Calculated properties

- AlLaNi2As2 (space group P-3m1): SevenNet-0 (machine-learned potential) formation energy per atom -0.73 eV atom⁻¹
- SnHgS2 (space group C2): RPA@r2SCAN (remark: doubtful: it includes the strain energy of another functional's geometry) formation energy per atom -0.32 eV atom⁻¹
- ScAgSn2 (space group P4/mmm): r2SCAN+rVV10 (remark: doubtful: it includes the strain energy of another functional's geometry) formation energy per atom -0.37 eV atom⁻¹
- Ta4Nb2Mo3W3 (space group I4/mmm): HSE06 formation energy per atom -0.13 eV atom⁻¹
- BaCaZnIn (space group F-43m): PET-OMat-S (machine-learned potential) formation energy per atom -0.30 eV atom⁻¹
- MgTiZr2C (space group P4/mmm): r2SCAN formation energy per atom -0.42 eV atom⁻¹
- K5H3F2 (space group C2/m): PBEsol formation energy per atom -1.21 eV atom⁻¹
- TaCr2N (space group Cmmm): PBEsol formation energy per atom -0.50 eV atom⁻¹
- TiRh2 (space group P6_3/mmc): HSE06 formation energy per atom -0.89 eV atom⁻¹
- Sc4BS3 (space group Cmmm): PET-MAD-S 1.6 (machine-learned potential) formation energy per atom -1.80 eV atom⁻¹
- FeTaO4 (space group F222): vdW-DF-cx formation energy per atom -2.40 eV atom⁻¹
- Li2GaBO4 (space group I-4): SCAN+rVV10 (remark: doubtful: it includes the strain energy of another functional's geometry) formation energy per atom -2.45 eV atom⁻¹
- HfTi3S3Se5 (space group P3m1): r2SCAN+D3(BJ) formation energy per atom -1.47 eV atom⁻¹
- BaMgPtGe2 (space group I-4m2): optB88-vdW formation energy per atom -0.67 eV atom⁻¹
- InGa3AlP5 (space group Cm): LDA formation energy per atom -0.42 eV atom⁻¹
- CsRb2BiF6 (space group R3): r2SCAN formation energy per atom -2.82 eV atom⁻¹
- WPt2Ni (space group I4/mmm): HSE06 formation energy per atom -0.26 eV atom⁻¹
- Li2PbGeS4 (space group I-42m): LDA formation energy per atom -0.92 eV atom⁻¹
- SrScZn4 (space group Pmmm): HSE06 formation energy per atom -0.21 eV atom⁻¹
- W2P3 (space group P6_3/mmc): LDA formation energy per atom -0.23 eV atom⁻¹
- Mn2Fe4Al3Sn3 (space group Imm2): mBEEF (remark: doubtful: it includes the strain energy of another functional's geometry) formation energy per atom -0.10 eV atom⁻¹
- Sn2AsPS6 (space group R3): rVV10 formation energy per atom -0.35 eV atom⁻¹
- PNO2F6 (space group Cmmm): r2SCAN+D3(BJ) formation energy per atom -1.96 eV atom⁻¹
- ordered In0.6Ga0.4As (space group Imm2): r2SCAN formation energy per atom -0.40 eV atom⁻¹
- Cd4Hg2S3Te2Se (space group Cm): r2SCAN formation energy per atom -0.51 eV atom⁻¹
- As3PTe6 (space group Cm): PET-MAD-S 1.6+D3(BJ) (machine-learned potential) formation energy per atom 0.02 eV atom⁻¹
- Pb4CdS3Se2 (space group R3m): r2SCAN formation energy per atom -0.68 eV atom⁻¹
- InB2AlP4 (space group Pm): WC (remark: doubtful: it includes the strain energy of another functional's geometry) formation energy per atom -0.04 eV atom⁻¹
- Hf8CoRhZn2 (space group I4/mmm): optB88-vdW (remark: doubtful: it includes the strain energy of another functional's geometry) formation energy per atom -0.33 eV atom⁻¹
- Gd3Na2InS6 (space group C2/m): HSE06 formation energy per atom -1.83 eV atom⁻¹
- SrPd2Pt2Ag (space group Imm2): GAM formation energy per atom -0.29 eV atom⁻¹
- TiTa2Pt (space group Ama2): r2SCAN+SOC formation energy per atom -0.60 eV atom⁻¹